With rev-vdW-DF2, we obtain for the neutral point defect Si_Ge (site 3 of 5) in monoclinic ordered Si₀.₅Ge₀.₅ (space group Cm) (Ge-rich environment, 30 atoms per supercell) (remark: doubtful: it includes the strain energy of another functional's geometry) a formation energy of -0.05 eV. With r²SCAN, we obtain for Pb substituting for Mo in WMoPt2 (space group Pmm2) (1 in 8) a lattice constant a of 2.750 Å, a lattice constant b of 4.509 Å, a lattice constant c of 4.974 Å, a mean distance from the doped site to its 12 nearest neighbours of 2.862 Å and a change in volume per atom of 1.550 %. Calculations on rhombohedral ordered ZnS₀.₆Se₀.₄ (space group R3m) with LDA (remark: doubtful: it includes the strain energy of another functional's geometry) yield a formation energy of -0.79 eV/atom. With r²SCAN, we obtain for monoclinic B₈FeMn(1 1 0) (space group P2/m) (film 10.0 angstroms in thickness) (remark: doubtful) a density of states within about 0.2 eV of the Fermi level of 0.204 states/eV per atom. With r²SCAN, we obtain for a (10-10)-oriented film of Mo₂Nb (~12 Å thick ({211} of the parent cubic lattice)) a work function of 3.94 eV. Calculations on the (100) surface of MoIrCuAl6 (space group I4mm) (6.0 Å film) with LDA yield a surface energy of 1.59 J/m2. Calculations on a neutral Si vacancy (site 6 of 7) in TaW3GeSi7 (space group Cm) (36-atom cell) with r2SCAN+SOC yield a density of states within about 0.4 eV of the Fermi level of 0.289 states/eV per atom. Calculations on orthorhombic MoSi₆W₂(1 0 0) (space group Fmmm) (film 4.5 angstroms in thickness) with r²SCAN yield a density of states within about 0.2 eV of the Fermi level of 0.496 states/eV per atom. Calculations on NaCl-type GdN(0 0 1) (film 9.8 angstroms in thickness) with GGA-PBEsol yield a net magnetic moment of 3.50 μB/atom. Calculations on Co4MnW3P4 (space group Pm) with GGA-PBE yield a mean distance from W to its 15 nearest neighbours of 2.758 Å and a mean distance from Mn to its 15 nearest neighbours of 2.751 Å. Calculations on Ga substituting for Si in Hf2SnSiO8 (space group I-4m2) (1 in 4) with GGA-PBE yield a net spin moment of the cell of 0.969 μB and a largest spin moment on one atom of 0.095 μB. With GGA-PBEsol, we obtain for the point defect Al_Sn (6-fold site) in trigonal AuPd₂Sn₂ (space group P3m1) (substituted fraction x = 1/12) (remark: doubtful) a density of states within about 0.4 eV of the Fermi level of 0.323 states/eV per atom.